DFT results

Si1 Ti1 in Pnma, substitutional ruthenium on the titanium site (Ru_Ti), chemical-potential range limited by precipitation of the pure elements or by vacancies forming spontaneously, without other compounds as competing phases / RPBE on r2SCAN geometries (remark: not checked against measurements) / heat of solution of bulk ruthenium at the Ti-rich limit 1.41 eV / heat of solution of bulk ruthenium at the Si-rich limit -0.06 eV
Al1 Ir1 in Pm-3m, substitutional silicon on the aluminum site (Si_Al) / PBEsol on r2SCAN geometries (remark: not checked against measurements) / dissolution energy of Si with elemental bulk Si and Al as reference states 1.23 eV
Al2 Au1 in Fm-3m, substitutional sodium on the aluminum site (Na_Al) / PBEsol on r2SCAN geometries (remark: not checked against measurements) / dissolution energy of Na with elemental bulk Na and Al as reference states 1.33 eV
added Y atom in a-Ti37Al27C36, starting positions at the largest voids, after relaxation, mean over sites / RPBE on r2SCAN geometries (remark: not checked against measurements; a learned potential made the glass) / insertion energy relative to bulk Y -0.04 eV